cubic BaPdSn (P2$_1$3), V$_{\mathrm{Pd}}^{×}$ defect, 24-atom supercell / r²SCAN+SOC / density of states within about 0.4 eV of the Fermi level: 0.405 states/eV per atom
orthorhombic Zr$_4$SiC$_2$ (Cmcm), Cl$_{\mathrm{C}}$ defect, 1-in-8 replacement / HISS / density of states within about 0.4 eV of the Fermi level: 0.303 states/eV per atom